Task: estimate the PBE result for Te2SO9 (No. 65) (remark: doubtful).
Answer: near-Fermi-level density of states (DOS, window half-width ≈ 0.4 eV) 0.257 states/eV per atom

Task: estimate the PBE0 result for GaScCu2O4 (No. 164).
Answer: calculated direct band gap 4.445 eV

Task: estimate the HSE06 result for Cd2SeTe (P3m1).
Answer: calculated energy band gap 0.8 eV

Task: estimate the PBE result for NaTlCl2 (No. 166).
Answer: calculated direct band gap 3.499 eV

Task: estimate the PET-OMAD-S (machine-learned potential) result for ZnHgTe2 (No. 160) (+2% biaxial strain in the (0001) plane) (remark: without LO-TO splitting).
Answer: highest Γ-point phonon frequency 173 1/cm

Q: What does PBE give for rocksalt CdSe?
A: The ⟨vF⟩ is 4.080 10⁵ m/s.

Task: estimate the PBE result for PbCdTe2 (C2/m).
Answer: minimum first-shell coordination distance d_min of Cd 3.071 Å and longest center-to-vertex distance in the Cd coordination polyhedron 3.147 Å

Q: What does PBE give for CoLi8O6 (No. 185) (+2% uniaxial strain along [0001])?
A: The average volume per atom is 10 Å³/atom.

Task: estimate the PBE result for TiHfN2 (No. 123) (+1% biaxial strain in the (100) plane, other dimensions held).
Answer: near-Fermi-level density of states (DOS, window half-width ≈ 0.2 eV) 0.413 states/eV per atom and ⟨vF⟩ 7.324 10⁵ m/s

Task: estimate the PBEsol result for SiGe2Sb4 (No. 11).
Answer: average volume per atom 32 Å³/atom

Experiment gives Ga0.75Al0.25As (alloy, F-43m) a band gap of 1.81 eV (film, 300 K, direct, reflectivity).
Task: estimate the PBEsol result for Ga3AlAs4 (Pmm2) (-1% biaxial strain in the (100) plane).
Answer: calculated direct band gap 0.795 eV

Task: estimate the LDA result for TiTaCo6 (P4/mmm).
Answer: average volume per atom 11 Å³/atom

Task: estimate the PBE+U result for Fe3CrO6 (No. 146).
Answer: average volume per atom 10 Å³/atom

Q: What does HSE06@PBE give for Ge3SiO8 (No. 5) (+0.8% biaxial strain in the (010) plane)?
A: The calculated energy band gap is 5.5 eV.

Task: estimate the PBE result for GeSnO4 (No. 65) (on the lattice of HfSnO4).
Answer: average nearest-neighbor distance ⟨dNN⟩ 2.054 Å and average nearest-neighbor distance at the 6-coordinate Ge site 2.037 Å

Q: What does PBE give for Sc2O2Se (I4/mmm)?
A: The calculated direct band gap is 2.055 eV.

Task: estimate the PBE result for Mn3Cr20P6 (No. 225).
Answer: max. atomic spin moment ms 3.310 Bohr magnetons

Task: estimate the SevenNet-l3i5 (machine-learned potential) result for KScSn2O6 (Amm2).
Answer: average volume per atom 14 Å³/atom

Task: estimate the PBE result for AuCoMoTi (No. 99) (+1.6% biaxial strain in the (001) plane).
Answer: average volume per atom 15 Å³/atom

Q: What does MS2 give for a freestanding sheet of TaS2?
A: The near-Fermi-level density of states (DOS, window half-width ≈ 0.2 eV) is 0.744 states/eV per atom.

Experiment gives CaMnO3 (orthorhombic perovskite, Pnma) an ordered moment of 2.75 μB (for Mn).
Q: What does PW91 give for CaMnO3 (Pm-3m) (remark: not the ground state)?
A: The near-Fermi-level density of states (DOS, window half-width ≈ 0.2 eV) is 0.176 states/eV per atom, the spin polarization near the Fermi level is 96.71 % and the max. atomic spin moment ms is 2.560 Bohr magnetons.

Q: What does PBEsol give for MoC (No. 194) (at 10 GPa)?
A: The average volume per atom is 10 Å³/atom.

Task: estimate the MACE-MPA-0 (machine-learned potential) result for MoZrHfN3 (No. 156) (+2.4% biaxial strain in the (0001) plane).
Answer: E(ε) − E(0) 18.50 meV/atom and half-trace of the in-plane stress tensor (compression negative) 10.78 GPa

Q: What does r2SCAN give for CdMn5Se (No. 123) (remark: doubtful: it includes the strain energy of another functional's geometry)?
A: The E_form is 0.1 eV atom⁻¹.